formula & space group & system & functional & remark & result \\
\hline
Zr₂Pt₂Se₇Te & P3m1 & uniaxial [11̄00] strain of +1.5% & HSE06+D3(BJ) & - & density of states within about 0.4 eV of the Fermi energy 0.160 states/eV per atom; E_strain 1.873 meV/atom; uniaxial stress (tension positive) 1.845 GPa \\
HfV₃S₃Se₅ & Pm & constrained to the HfPt₃S₃Se₅ lattice & r²SCAN+D3(BJ) & - & density of states within about 0.4 eV of the Fermi energy 0.524 states/eV per atom; spin polarization near EF 68.55 %; largest atomic spin magnetic moment 1.438 Bohr magnetons \\
Ti₃WAl₂ & P4/mmm & - & optB86b-vdW & - & density of states within about 0.4 eV of the Fermi energy 0.742 states/eV per atom \\
Ga₂SbS & C2/m & - & PBEsol & - & density of states within about 0.4 eV of the Fermi energy 0.393 states/eV per atom; maximum phonon frequency at Γ (simulation cell) 195.6 1/cm \\
Ag5PdSn2 & I4/mmm & - & LDA & - & density of states within about 0.4 eV of the Fermi energy 0.337 states/eV per atom \\
Ni₃Rh & Pm3̄m & - & PBEsol & - & density of states within about 0.4 eV of the Fermi energy 1.620 states/eV per atom; spin polarization near EF -34.41 %; largest atomic spin magnetic moment 0.676 Bohr magnetons \\
L10 IrMn & P4/mmm & +2.25% uniaxial strain along [001] & SCAN & - & density of states within about 0.4 eV of the Fermi energy 1.132 states/eV per atom; largest atomic spin magnetic moment 3.325 Bohr magnetons \\
AlNi & Cmmm & - & HSE06 & - & density of states within about 0.4 eV of the Fermi energy 0.275 states/eV per atom; maximum phonon frequency at Γ (simulation cell) 401.0 1/cm \\
Nb₃Se & Pm3̄n & - & HSE06 & - & density of states within about 0.4 eV of the Fermi energy 0.443 states/eV per atom; Hill-averaged shear modulus GH 86.77 GPa; polycrystalline Young's modulus (Hill) 224.5 GPa; second-order elastic constant C11 295.6 GPa; second-order elastic constant C12 124.0 GPa; second-order elastic constant C44 87.43 GPa \\
Ba₃FeNb₂O₉ & P3̄m1 & - & MS0 & - & density of states within about 0.4 eV of the Fermi energy 0.177 states/eV per atom; spin polarization near EF -99.18 %; largest atomic spin magnetic moment 3.828 Bohr magnetons \\
Sc₂Co₃Ir & R3̄m & - & revTPSS & - & density of states within about 0.4 eV of the Fermi energy 1.234 states/eV per atom \\
NbWMo₃ & Cmcm & - & r2SCAN & - & density of states within about 0.4 eV of the Fermi energy 0.448 states/eV per atom; maximum phonon frequency at Γ (simulation cell) 264.6 1/cm \\
HfVB₄ & Pmma & (2,2) superlattice & v2-sregTM & - & density of states within about 0.4 eV of the Fermi energy 0.372 states/eV per atom \\
Pt₂Ni₄Al₃Ge₃ & I4/mmm & - & AM05 & - & density of states within about 0.4 eV of the Fermi energy 0.388 states/eV per atom \\
TiNiB₄ & Cmmm & - & TM & - & density of states within about 0.4 eV of the Fermi energy 0.306 states/eV per atom \\
WNbZrSnS₈ & P1̄ & - & HSE06 & - & density of states within about 0.4 eV of the Fermi energy 0.254 states/eV per atom; Hill-averaged shear modulus GH 29.41 GPa; polycrystalline Young's modulus (Hill) 70.21 GPa; Hill-averaged Poisson ratio 0.194; vL (polycrystal) 4.104 km/s; polycrystalline transverse sound velocity 2.529 km/s \\
Zr₈Co₂FeNi & P422 & - & r2SCAN & - & density of states within about 0.4 eV of the Fermi energy 1.050 states/eV per atom \\
Zr₄PtAg & P4/mmm & - & SOGGA & - & density of states within about 0.4 eV of the Fermi energy 0.636 states/eV per atom \\
Zr₃C₂S & P6₃/mmc & - & r2SCAN & - & density of states within about 0.4 eV of the Fermi energy 0.211 states/eV per atom \\
Rh₅Co & P4/mmm & pressure: 1.5 GPa & r2SCAN & doubtful & density of states within about 0.4 eV of the Fermi energy 1.248 states/eV per atom; maximum phonon frequency at Γ (simulation cell) 246.1 1/cm \\
W₄Nb₃Mo & Cm & - & r2SCAN & - & density of states within about 0.4 eV of the Fermi energy 0.524 states/eV per atom; maximum phonon frequency at Γ (simulation cell) 280.9 1/cm; E_mix (ref. WMo and WNb, both P21/m) -32.80 meV/atom \\
Zr₂VN₃ & C2/m & - & LDA+SOC & - & density of states within about 0.4 eV of the Fermi energy 0.594 states/eV per atom; largest atomic spin magnetic moment 0.318 Bohr magnetons; max. abs. orbital moment on a single atom 0.007 Bohr magnetons \\
V3Mo3Al2C4 & P-3m1 & on the lattice of Ta3Mo3Al2C4 & HISS & - & density of states within about 0.4 eV of the Fermi energy 0.531 states/eV per atom \\
Ca2LaAlO & P4/mmm & - & PBEsol & - & density of states within about 0.4 eV of the Fermi energy 0.392 states/eV per atom \\